Cs6 S6 Sn1 Zn1 (Cm), (100)-plane biaxial strain: +1.2% by PBEsol -> CBM effective mass 0.41 m₀
Ge2SSe (P21/c) by GLLB-SC -> CBM effective mass 0.30 m₀
Al2 Ga1 N4 Y1 (Cmmm), (010)-plane biaxial strain: +4.5% by PBE -> CBM effective mass 0.18 m₀
Hf1 O6 Sn1 Sr2 (P4/mbm) by r2SCAN+rVV10 -> CBM effective mass 0.38 m₀
SnGeSi2O8 (Imm2), +0.5% uniaxial strain along [010] by PBEsol -> CBM effective mass 0.30 m₀
C5 Ge3 (P-43m) by PBE -> CBM effective mass 0.34 m₀
Ge1 N4 Si2 (Pm), -1% strain applied along the [001] axis by GFN1-xTB (tight binding) -> CBM effective mass 0.86 m₀
Li1 O1 Sb1 Se1 (R3m) by vdW-DF-C09 -> CBM effective mass 0.37 m₀
Al2 Ga1 N6 Sc3 (Pmm2), in the Sc3Al2InN6 lattice by vdW-DF2 -> CBM effective mass 0.42 m₀
ordered Mg0.25Zn0.75Se (Cm) by PBE+D3 -> CBM effective mass 0.11 m₀
Cd3 S1 Te5 Zn3 (Cm), (001) in-plane biaxial strain of -1.5%, no out-of-plane cell relaxation by GLLB-SC -> CBM effective mass 0.12 m₀
Br2 F2 Sn1 (Cmmm), (010)-plane biaxial strain: +2.4% by optB86b-vdW -> CBM effective mass 0.41 m₀
ordered Cd0.25Zn0.75Se0.5Te0.5 (Pm), at p = 0.5 GPa by r2SCAN+D4 -> CBM effective mass 0.11 m₀
BaHfSn2O7 (Imma) by PBEsol -> CBM effective mass 0.31 m₀
Pb2TeO5 (C2/m) by LAK -> CBM effective mass 0.61 m₀
t-ZrO2, +2% strain applied along the [110] axis by LDA -> CBM effective mass 0.74 m₀